First-principles data

PBEsol gives HfNbTi<sub>2</sub>O<sub>8</sub> (P422) a unit-cell parameter a of 5.008 Å, a unit-cell parameter c of 4.835 Å, a volumetric mass density of 6.779 g/cc, an average nearest-neighbor distance of 1.921 Å and an average distance from Ti to its 4 nearest neighbors of 1.875 Å.

LDA predicts that Bi<sub>Hf</sub> in HfSiO<sub>4</sub> (hafnium silicate) (I4<sub>1</sub>/amd) (1 out of 6) has a unit-cell parameter a of 6.577 Å, a unit-cell parameter c of 5.983 Å, a mean dopant–neighbour distance over the 8 closest atoms of 2.267 Å and an atomic volume change ΔΩ/Ω<sub>0</sub> of 2.177 %.

PBE predicts that the (11-20) surface of silver subfluoride (Ag2F) (P-3m1) (6.1 Å film) has an E<sub>surf</sub> of 0.60 J/m^2.

PBE predicts that a (11-20)-oriented surface of InGaAsSb (R3m) (thickness t = 8.8 Å) has an ionization potential (IP) of 4.75 eV.